Simulation summary

formula & space group & system & functional & remark & result \\
\hline
NbN & Fm-3m & in biaxial tension in (110), equal strains in the plane, free along its normal & DFT (PBEsol) & in r2SCAN the structure is unstable, or nearly so, even before it's strained & true stress averaged over the two in-plane directions at ε_biax = 24% 58.6 GPa; true stress averaged over the two in-plane directions at ε_biax = 26% 59.1 GPa; true stress averaged over the two in-plane directions at ε_biax = 28% 59.0 GPa; true stress averaged over the two in-plane directions at ε_biax = 30% 58.7 GPa; true stress averaged over the two in-plane directions at ε_biax = 32% 57.9 GPa \\
GeTe & R3m & polar rhombohedral structure, in biaxial tension in (10-10), equal strains in the plane, free along its normal & DFT (PBEsol) & - & true stress averaged over the two in-plane directions at ε_biax = 0.8% 0.66 GPa; true stress averaged over the two in-plane directions at ε_biax = 2% 1.50 GPa; true stress averaged over the two in-plane directions at ε_biax = 4% 2.66 GPa \\